Simulation summary

* TiN (I4/mmm), C substituting for N, under -0.75% of biaxial strain in the (001) plane, 1 in 16: PET-OMAD-S (machine-learned potential) substitution energy 1.76 eV
* rock-salt ZrC, C-site O, 1 of 16 replaced: MACE-MPA-0 (machine-learned potential) substitution energy -4.04 eV
* VO₂(R), O-site Cl, 1 of 16 replaced: PBE (remark: doubtful: it includes the strain energy of another functional's geometry) substitution energy 2.52 eV
* Si1 Sn1 (Cm), Si-site Ge (site 5 of 5), 1 of 15 replaced: PBE substitution energy -0.22 eV
* O1 Se1 Th1 (P4/nmm), Se-site S, 1 of 8 replaced: PBEsol substitution energy -0.34 eV
* Al1 Ga1 P2 (P-4m2), P-site As, 1 of 16 replaced: PBEsol substitution energy 0.27 eV
* Ca1 H8 Mg3 (Immm), Mg-site Au (site 1 of 2), 1 of 6 replaced: WC (remark: doubtful: it includes the strain energy of another functional's geometry) substitution energy 2.47 eV
* Ge5 Si7 (R3), Ge-site Sb (site 5 of 5), 1 of 10 replaced: LDA (remark: doubtful: it includes the strain energy of another functional's geometry) substitution energy 0.99 eV
* Ti₃C₂Ge MAX phase, Ge-site As, 1 of 8 replaced: PBEsol substitution energy -0.15 eV
* L12 LaTl3 (Pm-3m), Hg substituting for Tl, 1 in 24: PET-MAD-S 1.6 (machine-learned potential) substitution energy 0.09 eV
* Ge1 Si2 Sn1 (Pmm2), Si-site In (next to 4 Sn), 1 of 12 replaced: r²SCAN substitution energy 0.57 eV
* Ge1 Si5 (P3m1), Ge-site In (site 2 of 2), 1 of 6 replaced: PBE substitution energy 1.17 eV
* Mo1 S2 Te2 Ti1 (P3m1), Ti-site Sn, 1 of 4 replaced: LDA (remark: doubtful: it includes the strain energy of another functional's geometry) substitution energy 3.57 eV
* Mg4 Se3 Te1 (P-43m), Se-site As, 1 of 12 replaced: LDA substitution energy 2.89 eV
* GaSe (P-6m2), Fe substituting for Ga (site 2 of 2), 1 in 16: SevenNet-l3i5+D3(BJ) (machine-learned potential) substitution energy 1.47 eV
* Cd3ZnSe3Te (P3m1), Bi substituting for Te, 1 in 4: PBEsol substitution energy 1.80 eV
* orthorhombic PbHfO₃ (Pbam), Pb-site In (4-fold site), 1 of 8 replaced: PBEsol substitution energy 0.95 eV
* B2 Ru1 (Pmmn), Ru-site Mn, 1 of 8 replaced: PBEsol substitution energy -0.42 eV
* Ga1 In3 S1 Se3 (P3m1), Ga-site Ge, 1 of 4 replaced: SevenNet-l3i5 (machine-learned potential) (remark: doubtful: it includes the strain energy of another functional's geometry) substitution energy 0.79 eV
* Co1 Ga5 Y1 (P4/mmm), Co-site Fe, 1 of 4 replaced: PET-OMat-S (machine-learned potential) substitution energy 0.37 eV
* Cd1 S1 (I4/mmm), Cd-site Ga, +3% biaxial strain in the (001) plane, 1/16 doping: SCAN (remark: doubtful: it includes the strain energy of another functional's geometry) substitution energy 0.60 eV
* Mo1 Re1 S8 Sn2 (Pmm2), Sn-site Sb (site 2 of 2), 1 of 4 replaced: PET-OMat-S (machine-learned potential) (remark: doubtful: it includes the strain energy of another functional's geometry) substitution energy 0.51 eV
* Ga1 In1 Se1 Te1 (P1), Te-site Bi (site 1 of 2), 1 of 8 replaced: PBE+D3(BJ) substitution energy 1.25 eV
* Al2 C1 S1 (R3m), C-site P, at a (0001) biaxial strain of -2% (ordered structure's axes), site fraction 1/7: r²SCAN (remark: doubtful: it includes the strain energy of another functional's geometry) substitution energy -0.05 eV
* beta-MoTe₂, Te-site Sb (site 3 of 4), 1 of 16 replaced: r²SCAN (remark: doubtful: it includes the strain energy of another functional's geometry) substitution energy 0.81 eV
* Co (Fm-3m), C at a substitutional site, 1 of 27 replaced: PET-OMat-S (machine-learned potential) substitution energy 2.08 eV
* Al5 As5 Ga2 Sb2 (Cm), Al-site Sn (site 1 of 5), 1 of 15 replaced: PBEsol (remark: doubtful) substitution energy 1.30 eV
* S4 Sn1 Ti1 (Imma), Sn-site In, 1 of 6 replaced: PET-OMAD-S+D3(BJ) (machine-learned potential) substitution energy 0.50 eV
* C5 Si4 Sn1 (P3m1), Sn-site Bi, 1 of 4 replaced: MACE-MPA-0 (machine-learned potential) substitution energy 2.08 eV
* Zr2Sn2S3Se5 (P1), As substituting for Se (site 4 of 5), 1 in 10: PBE+D3(BJ) substitution energy 1.55 eV
* MgGeN2 (R-3m), O substituting for N, 1 in 14: PBEsol substitution energy -1.43 eV
* Ga3 Nb2 Zr3 (P6₃/mcm), Ga-site Zn, 1 of 12 replaced: MACE-MPA-0 (machine-learned potential) substitution energy 1.03 eV